Simulation summary

amorphous InGaZnO4 of low density (5.53 g/cm³), O atom (bonded to 2 In and 2 Zn; 3.78 Å from the defect) at interstitial H (charge +1; as a hydroxyl; nearest metals Ga at 2.3 Å, In at 2.8 Å, In at 2.9 Å, In at 3.2 Å and In at 3.3 Å) by DFT-r2SCAN (remark: not checked against measurements; a learned potential made the glass; without the cell's charged background, about 0.2 eV higher per unit of positive charge; with the core hole its sign may differ) -> initial-state O 1s core-level shift (CLS) from the mean O binding energy in the defect-free film -0.21 eV, initial-state ΔBE(O 1s) vs. the same atom without the defect 0.14 eV
bare Co(0001) surface, MoO2Cl2 adsorbed on a full inhibitor layer of 3-hexyne (bound by hexyne → C6H9* + ½ H2; 3.4 per nm²), less one molecule per cell,, 1.47 nm² cell by rev-vdW-DF2//r2SCAN+rVV10 (remark: not checked against measurements; the reference layer relaxed to a lower form) -> molecular adsorption energy (negative if bound) -2.31 eV
solid Ga(C2H6Se)Cl3 (C2H6Se has SMILES C[Se]C), molecular crystal, space group Pbcm, 4 formula units per primitive cell by rev-vdW-DF2 (remark: this method missed its lab check on differences between like compounds; probably too high, as the crystal has no thermal expansion or disorder) -> molar entropy of sublimation at T = 298 K and p = 1 bar 207 J/(mol K)
the reaction CHC* → CH* + C* on Mo(110) by RPBE//rev-vdW-DF2 (remark: not checked against measurements) -> energy of reaction with all species adsorbed separately 0.10 eV